Calculated properties

Compound	Symmetry	Theory	Result	experimental value
sodium lithium mercury selenide (NaLiHgSe2)	C2/m, no. 12	r2SCAN+rVV10 shifted to the HSE06 gap	refractive index n (λ → ∞) 2.48; high-frequency dielectric constant 6.17; refractive index n (λ = 589 nm) 2.85; optical anisotropy Δn in the long-wavelength limit 0.615; birefringence at a wavelength of 589 nm 0.929; absorption threshold for vertical transitions at α = 1 μm⁻¹ 1.52 eV	-
C26H26Cd2N4O10	P-1	r2SCAN+rVV10 shifted to the HSE06 gap	refractive index n (λ → ∞) 1.73; high-frequency dielectric constant 2.99; refractive index n (λ = 589 nm) 1.77; optical anisotropy Δn in the long-wavelength limit 0.238; birefringence at a wavelength of 589 nm 0.264; Abbe number 27	-
CsHgAsO4	P21/m	r2SCAN shifted to the HSE06 gap	refractive index n (λ → ∞) 1.79; high-frequency dielectric constant 3.21; refractive index n (λ = 589 nm) 1.83; optical anisotropy Δn in the long-wavelength limit 0.108; birefringence at a wavelength of 589 nm 0.120; Abbe number 27	-
GdYSe2F2	P4mm, no. 99	r2SCAN shifted to the HSE06 gap	refractive index n (λ → ∞) 2.50; high-frequency dielectric constant 6.25; refractive index n (λ = 589 nm) 2.72; optical anisotropy Δn in the long-wavelength limit 0.223; birefringence at a wavelength of 589 nm 0.356; absorption threshold for vertical transitions at α = 1 μm⁻¹ 2.20 eV	-
strontium calcium titanium sulfide (Sr3Ca3TiS8)	R-3m, no. 166	r2SCAN+rVV10 shifted to the HSE06 gap	refractive index n (λ → ∞) 2.24; high-frequency dielectric constant 5.02; refractive index n (λ = 589 nm) 2.43; optical anisotropy Δn in the long-wavelength limit 0.002; birefringence at a wavelength of 589 nm 0.001; absorption threshold for vertical transitions at α = 1 μm⁻¹ 2.59 eV	-
sodium nickel palladium oxide (Na2NiPd2O6)	C2/m, no. 12	r2SCAN+U shifted to the HSE06 gap	refractive index n (λ → ∞) 2.38; high-frequency dielectric constant 5.67; refractive index n (λ = 589 nm) 2.56; optical anisotropy Δn in the long-wavelength limit 0.375; birefringence at a wavelength of 589 nm 0.462; absorption threshold for vertical transitions at α = 1 μm⁻¹ 2.77 eV	-
Sr3(BO3)2	C2/m, no. 12	r2SCAN shifted to the HSE06 gap	refractive index n (λ → ∞) 1.71; high-frequency dielectric constant 2.91; refractive index n (λ = 589 nm) 1.72; optical anisotropy Δn in the long-wavelength limit 0.061; birefringence at a wavelength of 589 nm 0.063; Abbe number 60	-
copper technetium iodide (Cu2TcI6)	R-3, no. 148	r2SCAN+rVV10 shifted to the HSE06 gap	refractive index n (λ → ∞) 2.96; high-frequency dielectric constant 8.75; refractive index n (λ = 589 nm) 2.71; optical anisotropy Δn in the long-wavelength limit 0.420; birefringence at a wavelength of 589 nm 0.475; absorption threshold for vertical transitions at α = 1 μm⁻¹ 1.25 eV	-
Ba2GaSbS5	Pnma	r2SCAN+rVV10 shifted to the HSE06 gap	refractive index n (λ → ∞) 2.41; high-frequency dielectric constant 5.82; refractive index n (λ = 589 nm) 2.57; optical anisotropy Δn in the long-wavelength limit 0.082; birefringence at a wavelength of 589 nm 0.123; Abbe number 11	-
C6H8Cl2N2Pt	P2/c	r2SCAN+rVV10 shifted to the HSE06 gap	refractive index n (λ → ∞) 1.85; high-frequency dielectric constant 3.41; refractive index n (λ = 589 nm) 1.89; optical anisotropy Δn in the long-wavelength limit 0.166; birefringence at a wavelength of 589 nm 0.162; Abbe number 26	-
praseodymium tungsten nitride (PrWN3)	R3c, no. 161	r2SCAN shifted to the HSE06 gap	refractive index n (λ → ∞) 3.26; high-frequency dielectric constant 10.6; refractive index n (λ = 589 nm) 3.73; optical anisotropy Δn in the long-wavelength limit 0.383; birefringence at a wavelength of 589 nm 0.551; absorption threshold for vertical transitions at α = 1 μm⁻¹ 2.39 eV	-
LiCuUS4	Imm2	r2SCAN shifted to the HSE06 gap	refractive index n (λ → ∞) 2.95; high-frequency dielectric constant 8.71; refractive index n (λ = 589 nm) 3.07; optical anisotropy Δn in the long-wavelength limit 0.444; birefringence at a wavelength of 589 nm 0.469; absorption threshold for vertical transitions at α = 1 μm⁻¹ 1.49 eV	-
osmium technetium oxide (OsTc2O8)	P-3m1, no. 164	r2SCAN+rVV10 shifted to the HSE06 gap	refractive index n (λ → ∞) 5.09; high-frequency dielectric constant 25.9; refractive index n (λ = 589 nm) 2.23; optical anisotropy Δn in the long-wavelength limit 2.464; birefringence at a wavelength of 589 nm 1.814; absorption threshold for vertical transitions at α = 1 μm⁻¹ 0.59 eV	-
K2Mg3GeAs4	C222, no. 21	r2SCAN+rVV10 shifted to the HSE06 gap	refractive index n (λ → ∞) 2.78; high-frequency dielectric constant 7.74; refractive index n (λ = 589 nm) 2.75; optical anisotropy Δn in the long-wavelength limit 0.043; birefringence at a wavelength of 589 nm 0.243; absorption threshold for vertical transitions at α = 1 μm⁻¹ 1.52 eV	-
AgTiF5	C2/c	r2SCAN shifted to the HSE06 gap	refractive index n (λ → ∞) 1.67; high-frequency dielectric constant 2.78; refractive index n (λ = 589 nm) 1.72; optical anisotropy Δn in the long-wavelength limit 0.156; birefringence at a wavelength of 589 nm 0.197; Abbe number 15	-
Na2Cr2SnS6	C2/m	r2SCAN shifted to the HSE06 gap	refractive index n (λ → ∞) 2.53; high-frequency dielectric constant 6.42; refractive index n (λ = 589 nm) 2.77; optical anisotropy Δn in the long-wavelength limit 0.314; birefringence at a wavelength of 589 nm 0.455; Abbe number 6.8	-
aluminum niobium oxide (AlNbO4)	P2/c, no. 13	r2SCAN shifted to the HSE06 gap	refractive index n (λ → ∞) 2.13; high-frequency dielectric constant 4.55; refractive index n (λ = 589 nm) 2.19; optical anisotropy Δn in the long-wavelength limit 0.139; birefringence at a wavelength of 589 nm 0.152; Abbe number 30	-
MnNpBr6	R-3	r2SCAN+U+rVV10 shifted to the HSE06 gap	refractive index n (λ → ∞) 2.07; high-frequency dielectric constant 4.29; refractive index n (λ = 589 nm) 2.20; optical anisotropy Δn in the long-wavelength limit 0.020; birefringence at a wavelength of 589 nm 0.034; absorption threshold for vertical transitions at α = 1 μm⁻¹ 2.56 eV	-
rubidium holmium plutonium telluride (Rb2HoPuTe4)	P2/m, no. 10	r2SCAN+rVV10 shifted to the HSE06 gap	refractive index n (λ → ∞) 2.39; high-frequency dielectric constant 5.70; refractive index n (λ = 589 nm) 2.64; optical anisotropy Δn in the long-wavelength limit 0.184; birefringence at a wavelength of 589 nm 0.352; absorption threshold for vertical transitions at α = 1 μm⁻¹ 2.18 eV	-
Na2Te4O9	P-1, no. 2	r2SCAN shifted to the HSE06 gap	refractive index n (λ → ∞) 2.01; high-frequency dielectric constant 4.03; refractive index n (λ = 589 nm) 2.07; optical anisotropy Δn in the long-wavelength limit 0.192; birefringence at a wavelength of 589 nm 0.219; Abbe number 22	-
Ca3Ti2O7	Imm2	r2SCAN shifted to the HSE06 gap	refractive index n (λ → ∞) 2.10; high-frequency dielectric constant 4.40; refractive index n (λ = 589 nm) 2.16; optical anisotropy Δn in the long-wavelength limit 0.044; birefringence at a wavelength of 589 nm 0.051; Abbe number 24	Ca3Ti2O7 (Cmc21): refractive index = 2.22 (at 589 nm, greatest principal value, annealed at 1200 C)
gallium niobium fluoride (GaNb2F11)	Ibam, no. 72	r2SCAN shifted to the HSE06 gap	refractive index n (λ → ∞) 1.63; high-frequency dielectric constant 2.67; refractive index n (λ = 589 nm) 1.67; optical anisotropy Δn in the long-wavelength limit 0.064; birefringence at a wavelength of 589 nm 0.077; Abbe number 23	-
Gd-Au-Bi compound Gd3Au3Bi4	I-43d, no. 220	r2SCAN+rVV10 shifted to the HSE06 gap	refractive index n (λ → ∞) 5.26; high-frequency dielectric constant 27.6; refractive index n (λ = 589 nm) 4.76; absorption threshold for vertical transitions at α = 1 μm⁻¹ 0.95 eV; computed E_onset − Eg 0.24 eV; absorption threshold for vertical transitions at α = 10 μm⁻¹ 1.12 eV	-
potassium samarium selenide (KSmSe2)	R-3m, no. 166	r2SCAN+rVV10 shifted to the HSE06 gap	refractive index n (λ → ∞) 2.29; high-frequency dielectric constant 5.22; refractive index n (λ = 589 nm) 2.44; optical anisotropy Δn in the long-wavelength limit 0.132; birefringence at a wavelength of 589 nm 0.183; Abbe number 11	-